Simulation summary

When a (001)-oriented rock salt YAs surface (Fm-3m) (5.8-Å-thick slab) is calculated with PET-OMAD-S (machine-learned potential), the surface energy is 0.7 J/m².
When a (100)-oriented tetragonal W2Ni surface (I4/mmm) (8.0-Å-thick slab) is calculated with RPBE, the surface energy is 2.5 J/m².
When a (11-20)-oriented hexagonal HfTaN2 surface (P-6m2) (4.6-Å-thick slab) is calculated with PET-OMat-S (machine-learned potential), the surface energy is 2.1 J/m².
We ran MACE-MPA-0 (machine-learned potential) on a (110)-oriented orthorhombic TiGeSi surface (F222) (8.5-Å-thick slab) and found that its surface energy is 1.9 J/m².